{"compound": "zinc-blende InP", "space_group": "F-43m", "system": "-2.25% uniaxial strain along [110]", "method": "DFT (PBEsol)", "density [g/cm³]": 4.815, "mean distance to the nearest neighbour [Å]": 2.532, "shortest distance from P to its first shell of neighbours [Å]": 2.532, "longest distance from P to its first shell of neighbours [Å]": 2.543, "mean transverse strain [%]": 0.628, "lab value": "unstrained InP (F-43m): density 4.787 g/cm³ (300 K)"}
{"compound": "Cd3SSe2", "space_group": "I-4m2", "method": "revPBE+D3(BJ)", "formation energy [eV per atom]": -0.56}